Calculated properties

With r2SCAN+SOC, we obtain for the (110) surface of CdS (space group P42/mnm) (7.5 Å film) (remark: doubtful: it includes the strain energy of another functional's geometry) a specific surface energy of 1.20 J/m^2.

With SevenNet-0 (machine-learned potential), we obtain for the (100) surface of Y2IrNiAl (space group Imm2) (8.3 Å film) a specific surface energy of 1.18 J/m^2.

With TM, we obtain for the (001) surface of TaNi (space group P4/nmm) (5.8 Å film) (remark: doubtful: it includes the strain energy of another functional's geometry) a specific surface energy of 3.95 J/m^2.

Calculations on the (11-20) surface plane of trigonal InGa3P3Sb (space group No. 156) (4.0 Å film) with GGA-PBEsol yield a specific surface energy of 0.49 J/m^2.

With r²SCAN, we obtain for the (10-10) surface plane of hexagonal Hf2CrB6 (space group No. 191) (18.4 Å film) (remark: doubtful: it includes the strain energy of another functional's geometry) a specific surface energy of 3.16 J/m^2.

With GGA-PBEsol, we obtain for the (010) surface of CdHg4S5 (space group Cm) (6.2 Å film) a specific surface energy of 0.31 J/m^2.

With GGA-PBEsol, we obtain for the (010) surface plane of orthorhombic Au4CuGa (space group No. 65) (5.4 Å film) a specific surface energy of 1.01 J/m^2.

With GGA-PBEsol, we obtain for the (100) surface plane of monoclinic NiTi (8.4 Å film) a specific surface energy of 2.35 J/m^2.

With r2SCAN+SOC, we obtain for the (010) surface plane of orthorhombic MgZr3Pt2PdAl2 (space group No. 38) (12.4 Å film) a specific surface energy of 2.15 J/m^2.

Calculations on the (110) surface plane of tetragonal Hf3Au5 (space group No. 123) (12.4 Å film) with HSE (remark: doubtful: it includes the strain energy of another functional's geometry) yield a specific surface energy of 1.34 J/m^2.

Calculations on the (010) surface of CsAsH2 (space group Cm) (14.8 Å film) with LDA (remark: doubtful: it includes the strain energy of another functional's geometry) yield a specific surface energy of 0.17 J/m^2.

Calculations on the (100) surface plane of orthorhombic PtAu (space group No. 65) (8.3 Å film) with LDA yield a specific surface energy of 2.52 J/m^2.